First-principles data

Compound  Space group  Case  Theory  Result
diamond cubic Si  Fd-3m  Al on Si's site next to interstitial Co, charge 0, spin 1, about C3v symmetry, nucleus: Si with 4 Si at 2.35 to 2.36 Å, 4.58 Å from the atom with the most spin, mean of 3 alike  hybrid DFT (HSE06)  spin-up minus spin-down electron count in the atom's Voronoi cell 0.007 electrons; local s-channel spin population (PAW-sphere projection) 0.001 electrons; atomic p spin population ρ_p (PAW sphere) 0.003 electrons
4H-silicon carbide  -  boron-on-silicon substitution (B_Si), 4H polytype, charge 0, spin 1/2, on the hexagonal site of Si, about Cs symmetry, nucleus: Si with 4 C at 1.86 to 1.89 Å, 1.86 Å from the atom with the most spin  PBEsol on HSE06 geometries  spin-up minus spin-down electron count in the atom's Voronoi cell 0.008 electrons